Simulation summary

Calculations on an isolated pair of neutral Te and Au atoms (lowest electronic state found, head-on collision, by centre-of-mass energy) with scalar-relativistic r2SCAN (remark: not checked against measurements) yield an apsis of the collision at 1000 eV of 0.770 Å and an apsis of the collision at 3000 eV of 0.567 Å. With RPBE//rev-vdW-DF2, we obtain for the decomposition of surface-bound CHOH to surface-bound CH and OH on silicon-terminated tetragonal MoSi<sub>2</sub>(112) (remark: not checked against measurements; the surface itself rearranges) an energy change of the surface reaction, each species adsorbed on its own of -1.88 eV. With rev-vdW-DF2, we obtain for an ordered monolayer of the thiol C12H26S (R-SH → RS* + ½ H2, R = dodecyl) on Au(111) (clean surface) (4.58 × 10¹⁴ molecules/cm², 1 per cell) (remark: this kind of calculation missed its lab check; without the metal adatoms that real thiolates bind; such tilts were far too large; without the herringbone reconstruction) a cant angle of the chains from the surface normal of 38 °. Calculations on F located at the Σ5 (001) twist grain boundary of fcc Rh (one segregated atom for every 0.72 nm² of boundary) with r²SCAN (remark: not checked against measurements) yield a free surface segregation energy E<sub>seg</sub> (bulk Rh substitutional reference, most stable site on either fracture surface, exothermic negative) of -3.98 eV. Calculations on one Mo atom on free-standing pristine monolayer 1H-MoTe2 with HSE06+rVV10 on r2SCAN+rVV10 geometries (remark: the same calculation in r2SCAN+rVV10 missed its lab check) yield a binding energy at the most stable site, relative to the free atom (positive = bound) of 4.42 eV and a relative energy of the permeation transition state (reference: isolated atom) of -0.15 eV. Calculations on a C dopant on a Si site neighboring interstitial H in β-Si<sub>3</sub>N<sub>4</sub> (net spin moment: 1 μB for charge -2, 0 μB for charge -3, metastable defect configuration for charge -2) with HSE06 + one-dimensional multiphonon theory (remark: one charge is never the lowest (negative U); the carrier changes its orbital on the way; the repulsion is overstated; depends on where the coupling is taken; such values missed their lab check badly, and real capture can be far faster) yield a direct multiphonon electron capture cross-section at 300 K, charge state -2 of 2.3e-21 cm², a direct multiphonon electron capture cross-section at 150 K, charge state -2 of 3.7e-23 cm², a direct multiphonon electron capture cross-section at 450 K, charge state -2 of 1.7e-20 cm², a direct multiphonon electron capture coefficient at 300 K for the defect in charge state -2 of 3.2e-14 cm³/s and an activation energy of the electron capture cross-section near 300 K, charge state -2 of 0.14 eV. With r2SCAN+rVV10, we obtain for the reaction Hf(NO3)4 → HfN4O12* (with its ring open) at a full inhibitor layer of aniline (bound by aniline → C6H6N* + ½ H2; 2.0 per nm²), less one molecule per cell, on bare (110) face of tungsten (surface cell area 1.48 nm²) (remark: not checked against measurements; other bonds change too) a reaction energy from the separated reactants to the adsorbed products of -19.00 eV. With HSE06 on r2SCAN geometries, we obtain for an In atom (bonded to 4 O and 1 H; to 4 O without the defect; 1.93 Å from the defect) at an O vacancy holding one H (charge +1; as H on metal; the missing O was bonded to 2 In and 1 Zn; nearest metals In at 1.9 Å, In at 2.0 Å, In at 3.2 Å, Zn at 3.4 Å and In at 3.4 Å) in low-density a-InGaZnO<sub>4</sub> model with ρ = 5.53 g·cm⁻³ (remark: such values missed their lab check, which had only other elements; a learned potential made the glass; includes a lasting rearrangement of the glass) a nuclear quadrupole interaction constant C_Q(¹¹⁵In) of 228 MHz. Calculations on the reaction Al(N(CH3)2)2* + RuCl2(CO)3* → Al(N(CH3)2)2Cl* + RuCl(CO)3* on Al-terminated RuAl(100) with harmonic transition-state theory on rev-vdW-DF2 (remark: this method missed its lab check on barriers; close to its periodic image, so may depend on the cell's size; a lower path, on which other bonds change too, may exist; a lower minimum lies just before the saddle) yield a log10(k<sub>f</sub>/s⁻¹) at 200 °C, per site at unit coverages of 10.9, a log10(k<sub>f</sub>/s⁻¹) at 300 °C, per site at unit coverages of 11.1 and a log10(k<sub>f</sub>/s⁻¹) at 400 °C, per site at unit coverages of 11.4. With optB88-vdW//rev-vdW-DF2, we obtain for the surface reaction O<sub>2</sub>(ad) → 2 O(ad) on Ir(111) with coadsorbed CH<sub>2</sub>CHCH<sub>2</sub> (1.9 nm⁻²) (supercell area of 1.03 nm²) (remark: the same calculation in rev-vdW-DF2 missed its lab check on clean surfaces' barriers; any barrier to entering the layer is left out) an E<sub>TS</sub> relative to the gas-phase reactant of -1.72 eV. With transition-state theory on optB88-vdW//r2SCAN+rVV10, we obtain for the reaction O-H* + RuCpEt(CO)2 → O-RuEt(CO)2* + CpH (RuCpEt(CO)2 = dicarbonyl(cyclopentadienyl)(ethyl)ruthenium) at a full inhibitor layer of (dimethylamino)trimethylsilane (bound by SiMe3(NMe2) + H* → SiC3H9* + C2H7N; 0.7 per nm²) on methylated amorphous SiO<sub>2</sub> with 2.8 × 10¹⁴ Si-CH<sub>3</sub>/cm² and 1.4 × 10¹⁴ OH/cm² (SiOCH model) (10 Pa gas pressure, 1.45 nm² cell) (remark: not checked against measurements; one patch of a glass that a learned potential made; the slab may have a lower form; with estimated vibrations) an Arrhenius activation energy at 250 °C, relative to the adsorbed state of 1.45 eV, a log10 of the forward rate constant from the adsorbed state (s⁻¹) at 250 °C of -1.5, a log10(k<sub>rev</sub>/s⁻¹) at 250 °C of 9.1, an E<sub>A</sub> (Arrhenius) for volatile product desorption at 250 °C of 0.85 eV, a log10(k<sub>des</sub>/s⁻¹) of the gaseous product at 250 °C of 9.3 and a log10 of the reactive sticking coefficient at 250 °C of -12.7. Calculations on the reaction O-H* + HfCpCl3 → O-Hf(C5H5)Cl2* + HCl (HfCpCl3 = trichloro(cyclopentadienyl)hafnium) on amorphous TiO<sub>2</sub> with 4.1 OH/nm² (surface cell area 1.46 nm²) with r2SCAN+rVV10 (remark: one patch of a glass that a learned potential made) yield a bond distance of the new Hf-O bond in the final state of 2.20 Å. Calculations on Ir on Ag's site at the top of the slip by 1/6[11-2] on (111) in cubic Ag (Fm-3m) with PBEsol on r2SCAN geometries (remark: not checked against measurements) yield a ΔE<sub>seg</sub> (site adjacent to the fault plane, nearest position, negative = segregation favored) of 0.088 eV and an E<sub>seg</sub> at the most stable site near the fault, negative for binding of 0.002 eV. With a collision-limit estimate on ωB97M-V//PBE0-D3(BJ), we obtain for the gas-phase reaction Mg(CF3)Cl → MgCl + CF3 (remark: not checked against measurements) a log10 of an upper bound on the high-pressure rate constant in s⁻¹ at 200 °C of -13.3, a log10 of an upper bound on the high-pressure rate constant in s⁻¹ at 300 °C of -7.9 and a log10 of an upper bound on the high-pressure rate constant in s⁻¹ at 400 °C of -4.1. With harmonic transition-state theory on RPBE//rev-vdW-DF2, we obtain for the O<sub>2</sub>(a) → 2 O(a) step on a NbSi<sub>2</sub>(10-12) slab with Si termination (remark: it probably has a faster way to split; no saddle, as the path falls straight to the products) a log10 of the forward rate coefficient in s⁻¹ at 200 °C of 12.2, a log10 of the forward rate coefficient in s⁻¹ at 300 °C of 12.3, a log10 of the forward rate coefficient in s⁻¹ at 400 °C of 12.3 and a log10 of the fraction of gas-phase collisions with the surface that lead to reaction at 300 °C of 0.0. With rev-vdW-DF2, we obtain for C atom adsorbed on the Si-terminated CoSi<sub>2</sub>(111) surface (remark: the surface itself rearranges) a total net Bader charge summed over the adsorbate atoms of -1.67 e, a work function change upon adsorption at one adsorbate per 1.12 nm² of -0.14 eV and a highest harmonic wavenumber of the adsorbate of 813 cm^-1.